DFT results

(Li, Nb)-codoped w-GaN with Li on 4.17% and Nb on 4.17% of cation sites, cell and ions relaxed to zero stress, single Ga44Li2Nb2N48 SQS cell by DFT-PBEsol (remark: not checked against measurements) -> thickness-mode electromechanical coupling coefficient kt² 1.9 %
initially bare monoclinic HfO2(-111), then modified (O replaced by 2 F: 0.8 per nm²), recoil ejection of HfF from the surface, kick along the outward normal to the group HfF as a whole with ligands that it shared with its neighbours, which has 5 Hf-O, 1 Hf-F and 1 F-Hf bonds to the surface and whose Hf lies 1.23 Å below the highest atom, 1.31 nm² cell at 0 K, one trajectory after a recoil of 19.28 eV by r2SCAN molecular dynamics (remark: may be off, as the trajectory didn't conserve energy well) -> Δz of HfF at 146.69 fs 3.51 angstrom, Δz of HfF at 186.24 fs 4.03 angstrom, Δz of HfF at 226.66 fs 4.51 angstrom, Δz of HfF at 275.3 fs 5.01 angstrom, Δz of HfF at 327.47 fs 5.50 angstrom
the reaction Ir(C2H4)* → Ir* + C2H4* on Ir(111) precovered with 9.7 Zn per nm², 1.03 nm² cell by rev-vdW-DF2 (remark: this method missed its lab check on clean surfaces' barriers; the surface itself rearranges; the clean surface was searched harder than the layer; only an estimate, as no saddle converged) -> coverage-induced shift of the transition-state energy from its clean-surface value, both relative to the gas phase -0.30 eV
single Mo adatom at an Si-substituted close-packed step of Mo(110), with every second edge atom replaced by Si by DFT-PBEsol (remark: the same calculation in r2SCAN+rVV10 missed its lab check on barriers; the adatom is metastable, as it's lower once it enters or rearranges the surface; the added element's arrangement is assumed) -> E_a for hopping on the upper terrace 0.619 eV, activation energy for adatom hopping along the foot of the step 0.699 eV, step-descent barrier by hopping, from the upper step edge 1.749 eV, additional step-edge barrier for hopping down, taken as descent saddle energy minus terrace saddle energy 1.759 eV, activation energy for step descent via the exchange mechanism, starting at the upper edge 0.654 eV, saddle-point energy for step descent by exchange relative to the terrace-diffusion saddle point 0.663 eV
Mo(NH)(PF3)2* → MoN(PF3)2* + H* on the Mo/N-terminated β-Mo2N(001) surface by rev-vdW-DF2 (remark: this method puts whole depositions too far uphill) -> ΔE_rxn (species adsorbed separately) 0.25 eV
gaseous Y(NH2)2⁺, singlet, cation of: diamidoyttrium by ωB97X-D3(BJ) -> distance from the yttrium centre to a ligand nitrogen atom 2.064 angstrom, N-Y-N bond angle 109 deg
rutile TiO2 codoped with 1 Al_Ti and 1 F_O per 8 f.u., (101) film strained to lattice-match IrO2, minimum-energy configuration among those sampled, P1 space group by DFT (LDA) (remark: not checked against measurements; for one orientation of the dopants) -> total-energy difference (strained minus stress-free cell) 5.8 meV per formula unit, mean biaxial stress (negative if compressive) -1.8 GPa, film in-plane strain set through the basal cell parameter (positive in tension) -2.15 %, imposed in-plane lattice strain via the c-axis length (+ = tensile) 7.73 %
(Zn, Sn)-codoped w-GaN with Zn on 12.5% and Sn on 12.5% of cation sites, zero external stress, random alloy modelled by one Ga36Zn6Sn6N48 SQS, no domain walls by DFT-PBEsol (remark: the same calculation in r2SCAN+rVV10 missed its lab check; the gap is narrow, which makes responses unsure) -> 33 component of the piezoelectric strain tensor d 3.7 pm/V, 31 component of the piezoelectric strain tensor d -1.9 pm/V, 15 component of the piezoelectric strain tensor d -4.0 pm/V, effective thin-film piezoelectric constant d33,f, clamped in plane, along c 2.66 pm/V
wet-etch step in which aqueous HF2⁻ breaks the Si-Ge bond of the SiGe cluster model SiH2(OH)-Ge(SiH3)3, 3 added explicit waters, c(etchant) = 1 mol/L, along the associative path by B3LYP-D4/C-PCM (remark: this method missed its lab check; rough, as its top isn't a saddle; ωB97M-V's barriers for Ge and SiGe are far above those from measured etch rates) -> free-energy increase ΔG at 25 °C between the two states identified by ωB97M-V as setting the barrier 63.7 kJ mol⁻¹
wz-AlN:Sc (33.3 at.% of cations) with Sc in unbroken [0001] columns, no external stress, supercell composition Al32Sc16N48 by r2SCAN+rVV10 -> Q_Bader(Al), mean 2.49 e, Q_Bader(Sc), mean 1.89 e, Q_Bader(N), mean -2.29 e
amorphous SiO2 with 4.1 OH per 100 Å² of surface, reaction O-H* + Mo(cht)(CO)3 → O-Mo(CO)3(cht·H)* (Mo(cht)(CO)3 = tricarbonyl(cycloheptatriene)molybdenum) at a full inhibitor layer of bis(dimethylamino)dimethylsilane (bound by SiMe2(NMe2)2 + H* → SiC4H12N* + C2H7N; 2.1 per nm²), 10 Pa gas pressure, 1.45 nm² cell by transition-state theory on r2SCAN+rVV10 (remark: not checked against measurements; one patch of a glass that a learned potential made; the slab has a lower form; with estimated vibrations) -> log10 of the pre-exponential factor for the reaction from the adsorbed state in s⁻¹ at 250 °C 12.6, log10(k/s⁻¹) from the adsorbed state at 250 °C -2.8
freestanding (111)-oriented Hf0.5Zr0.5O2 thin film 4 cation layers thick, cut from the ferroelectric orthorhombic Pca2_1 phase, c-axis polarization, alternating hafnium and zirconium planes, uptake of 1 OH⁻ per 45 Å² on the positive face and as many H⁺ on the negative face by r2SCAN+rVV10 (remark: not checked against measurements) -> average Bader charge per cation in cation layer 1 from the P+ surface 2.65 e, average Bader charge per cation in cation layer 2 from the P+ surface 2.67 e, average Bader charge per cation in cation layer 3 from the P+ surface 2.68 e, average Bader charge per cation in cation layer 4 from the P+ surface 2.65 e
gas-phase dissociation AlH(iPr) → AlH + iPr by B2GP-PLYP-D3(BJ)//ωB97X-D3(BJ) (remark: not checked against measurements) -> BDE(0 K) 1.53 eV
aqueous reaction of NH3 with B(OH)2-OSi(OH)3 (a model cluster for borosilicate glass) that breaks the B–O bond, 3 added explicit waters, c(etchant) = 1 mol/L, along the associative path by ωB97M-V/C-PCM//B3LYP-D4 (remark: this method missed its lab check; the change with temperature is unreliable) -> log10 of the reaction rate per bond in 1/s from the Eyring equation at 80 °C with 1 M etchant -4.0
bare NiAl(110), surface Al atom (bonded to 8 Ni and 6 Al, and to N of the adsorbate; 2.0 Å below the adsorbate-free surface's top heavy atom) beside adsorbed atomic N, coverage 1.08 per nm² by r2SCAN ΔSCF on r2SCAN+rVV10 geometries (remark: its lab check passed, but had no case like this; a bond of the surface opens) -> Al 2p3/2 CLS relative to the substrate component 0.43 eV, initial-state contribution to the Al 2p3/2 core-level shift relative to the substrate peak 0.41 eV, final-state contribution to the Al 2p3/2 core-level shift relative to the substrate peak 0.02 eV
AlN(10-10), with one NH2 on each top Al and one H on each top N, band of the C-H stretch of CH3 bonded to N (the 2nd highest in wavenumber of 3 such; 2 modes per cell) at the reacting site after the step N-H* + Hf(NEtMe)4 → N-Hf(NEtMe)3* + HNEtMe, 0.9 nm² cell by r2SCAN+rVV10 (remark: not checked against measurements; noisy force constants; the product may have lower forms) -> surface-normal component of the infrared intensity per cell 53 km/mol
H2S adsorbed on amorphous Si3N4 with 4.3 NH2 and 4.3 NH per nm², coverage 0.86 per nm², intact by r2SCAN+rVV10 (remark: one small patch, and a learned potential made the glass; the surface is metastable, as it has a lower form) -> slab deformation energy 0.04 eV, E(adsorbate in adsorbed geometry) − E(relaxed free adsorbate) 0.03 eV, adsorbate-surface interaction energy relative to the deformed fragments -0.60 eV, non-local van der Waals contribution to the adsorption energy -0.17 eV, adsorption-induced change in zero-point energy 0.05 eV, highest-frequency harmonic mode of the adsorbate 2659 1/cm
adsorbate-free Ru (10-10) facet, surface Ru atom (bonded to 10 Ru; 0.7 Å below the surface's top heavy atom; one of 8 alike) by PBEsol ΔSCF on r2SCAN+rVV10 geometries -> BE(Ru 3d5/2) relative to the Fermi edge with single-line experimental calibration 279.85 eV, Ru 3d5/2 CLS relative to the substrate component -0.14 eV
gaseous fluorotrimethylsilane (SiMe3F), F atom (bonded to Si), free molecule by PBEsol ΔSCF on r2SCAN+rVV10 geometries -> F 1s BE (vs. E_vac, one-point calibration to experiment) 691.84 eV, F 1s core-electron binding energy shift (ΔCEBE) relative to F bound to H in an isolated HF molecule -2.47 eV
wz-Al0.67Sc0.33N with a cation-site Y concentration of 8.33%, zero external stress, random alloy modelled by one Al28Sc16Y4N48 SQS, no domain walls by DFT-r2SCAN (remark: not checked against measurements) -> piezoelectric coefficient e33 2.50 C/m2, piezoelectric coefficient e31 -0.70 C/m2, piezoelectric coefficient e15 -0.26 C/m2, e31,f -2.35 C/m2
Si2H6_ads + Cl_ads → SiH3SiH2_ads + HCl_ads over PtSi(011) with Si termination (cell axes b < a < c) by harmonic transition-state theory on optB88-vdW//rev-vdW-DF2 (remark: the same calculation in rev-vdW-DF2 missed its lab check on barriers; only an estimate, as no saddle converged) -> log10 of the forward reaction rate per site in s⁻¹ at unit coverages and 200 °C 4.0, log10 of the forward reaction rate per site in s⁻¹ at unit coverages and 300 °C 5.4, log10 of the forward reaction rate per site in s⁻¹ at unit coverages and 400 °C 6.3, log10 of the backward rate constant in site⁻¹ s⁻¹ at 300 °C and unit coverages 10.4
SnPt2Y in P6_3/mmc, r2SCAN-optimized geometry by HSE06 + Boltzmann transport with a constant mean free path (remark: the same calculation in r2SCAN missed its lab check; so anisotropic that a polycrystal's value can lie far from the mean) -> low-field Hall coefficient R_0 for H ∥ a at T = 295 K 2.60 ×10⁻¹⁰ m³/C, low-field ordinary Hall coefficient R_H at 295 K for B ∥ c 4.74 ×10⁻¹⁰ m³/C, directionally averaged low-field Hall coefficient R_0 at T = 295 K 3.31 ×10⁻¹⁰ m³/C
C2H6 surface species on an Al3Ti(110) slab with aluminum termination by RPBE//rev-vdW-DF2 (remark: the same calculation in rev-vdW-DF2 missed its lab check) -> surface binding energy of the adsorbate, E_b (negative if bound) 0.08 eV, ΔE_form (ref. CH4(g) and H2(g)) 0.91 eV
an O vacancy in amorphous InGaZnO4 of low density (5.24 g/cm³), 168-atom sample no. 1 by r2SCAN + transition-state theory (remark: a learned potential made the glass; not checked against measurements; corrected for the glass's own relaxation) -> log10 of the defect diffusion coefficient in cm²/s at 100 °C, with the Fermi level at the CBM and trapping at charge 0 -18.8, log10 of the defect diffusion coefficient in cm²/s at 200 °C, with the Fermi level at the CBM and trapping at charge 0 -15.2, log10 of the defect diffusion coefficient in cm²/s at 300 °C, with the Fermi level at the CBM and trapping at charge 0 -13.0, log10 of the defect diffusion coefficient in cm²/s at 400 °C, with the Fermi level at the CBM and trapping at charge 0 -11.5
gaseous AsOF, name: fluorooxoarsenic by CCSD(T)//ωB97X-D3(BJ) (remark: not checked against measurements) -> ionization energy without geometry relaxation 11.81 eV, IE_ad 11.45 eV, EA_vert 0.97 eV, adiabatic electron affinity E_ea 1.22 eV, E(neutral) − E(anion) at the anion's equilibrium geometry 1.37 eV
TiN (100), bare, reaction APTES → Si(OEt)2(C3H8N)* + OEt* (APTES = (3-aminopropyl)triethoxysilane), 10 Pa gas pressure, 1.16 nm² cell by transition-state theory on optB88-vdW//r2SCAN+rVV10 (remark: r2SCAN+rVV10 missed its lab check on sticking probabilities; crowded by its periodic images; the product can fall back, so it assumes a further step that takes 1 s; the product is barely a minimum) -> log10 of the site-normalized net reaction rate in s⁻¹ at 150 °C, with competing channels neglected -5.9, log10 of the site-normalized net reaction rate in s⁻¹ at 250 °C, with competing channels neglected -4.3, log10 of the site-normalized net reaction rate in s⁻¹ at 350 °C, with competing channels neglected -3.2, log10 of the site-normalized net reaction rate in s⁻¹ at 450 °C, with competing channels neglected -2.6
the aqueous cleavage of the Si-O bond of SiF3-OSiF3 (a cluster model of SiO2) by acid hydrolysis with H3O⁺, 3 further explicit waters, etchant at 1 mol/L, associative path by ωB97M-V/C-PCM//B3LYP-D4 (remark: this method missed its lab check; probably too high, as the hydronium must stay beside the bond) -> Gibbs free energy of the reactant complex relative to the separated reactants at 25 °C 44.2 kJ mol⁻¹, free energy of intermediate 1 (adduct) at 25 °C with respect to the separated reactants 73.2 kJ mol⁻¹, ΔG‡(TS2, H transfer) measured from the separated reactants at 25 °C 88.3 kJ mol⁻¹, relative free energy at 25 °C of the adduct formed as the second intermediate, with the sum of the isolated reactants set to zero 75.9 kJ mol⁻¹, Gibbs free energy of TS3 (Si-O bond cleavage and H transfer) relative to the separated reactants at 25 °C 89.1 kJ mol⁻¹, Gibbs energy ΔG of the post-reactive complex relative to the reactants at infinite separation (25 °C) 61.5 kJ mol⁻¹
amorphous indium zinc oxide with an atomic In:Zn ratio of 2:1, In atom (bonded to 5 O; 3.85 Å from the defect) at interstitial H (charge -1; as a hydroxyl; nearest metals In at 2.5 Å, In at 2.8 Å, In at 2.8 Å, In at 3.1 Å and In at 3.4 Å) by DFT-r2SCAN (remark: such values missed their lab check, which had only other elements; a learned potential made the glass; metals trap two of the electrons, and in HSE06 such forms are almost never as stable as charge +1; includes a lasting rearrangement of the glass) -> indium-115 quadrupolar coupling C_Q 271 MHz, electric-field-gradient (EFG) asymmetry η 0.56
hydrogenated amorphous silicon carbonitride (SiCN:H) with 39% H (modelled as Si36N22C28H54), reaction Si-N + H2O → Si-OH + H-N of one molecule with one Si-N bond, at one 1.75 Å bond picked for a low transition state, with the attacked Si bonded to 1 H and 3 N, and the leaving N to 3 Si at angles of 113° and 122° to the bond by transition-state theory on r2SCAN+rVV10 (remark: not checked against measurements; the glass is a bond-switching model; may be several orders of magnitude too high; the highest of 2 saddles; no tunnelling or back reaction) -> log10 of the rate constant in s⁻¹ from the pre-reaction complex at 25 °C -2.5, base-10 logarithm of the per-bond reaction rate in s⁻¹ under equilibrium with the gas phase (p = 1 bar, T = 25 °C) -3.0
gas-phase ion-pair formation e⁻ + TaO(OMe) → Ta(OMe)⁺ + O⁻ + e⁻ by B2GP-PLYP-D3(BJ)//ωB97X-D3(BJ) (remark: not checked against measurements; a ground state's spin is unsure) -> 0 K thermochemical limit for the reaction 13.38 eV
amorphous 1:2:1 indium-gallium-zinc oxide, O atom (bonded to 2 In, 1 Ga and 1 Zn; 3.61 Å from the defect) at an O vacancy holding one H (charge -1; as H on metal; the missing O was bonded to 2 In and 1 Ga; nearest metals Ga at 1.6 Å, In at 1.9 Å, In at 2.3 Å, In at 3.2 Å and Zn at 3.3 Å) by HSE06 on r2SCAN geometries (remark: such values missed their lab check; a learned potential made the glass; metals trap two of the electrons, and in HSE06 such forms are almost never as stable as charge +1) -> ¹⁷O quadrupole coupling C_Q (eQV_zz/h) 1.65 MHz
TS1 for B-O cleavage of B(OH)2-OB(OH)2 (B2O3 cluster model) by aqueous F⁻, 3 further explicit waters, etchant at 1 mol/L, associative path; at this point: B-F forms by B3LYP-D4/C-PCM -> B–O(leaving group) distance 1.413 angstrom, magnitude of the imaginary wavenumber 243 1/cm, incipient B–F bond length 1.937 angstrom, attack angle relative to the bond to the leaving group 99 deg